First-principles data

At the PBEsol + Boltzmann transport level, CaNiIn4 (space group #63) (remark: the same calculation in r2SCAN missed its lab check) shows a phonon-limited resistivity at 673 K (along a) of 21.8 μΩ cm, a phonon-limited resistivity at 673 K (along b) of 45.8 μΩ cm, a phonon-limited resistivity at 673 K (along c) of 33.3 μΩ cm and a phonon-limited resistivity at 673 K (averaged over directions) of 30.7 μΩ cm.

At the PBEsol + Boltzmann transport level, LaCu2Si2 (space group #139) (remark: the same calculation in r2SCAN missed its lab check) shows a phonon-limited resistivity at 673 K (along a) of 28.8 μΩ cm, a phonon-limited resistivity at 673 K (along c) of 27.5 μΩ cm and a phonon-limited resistivity at 673 K (averaged over directions) of 28.4 μΩ cm.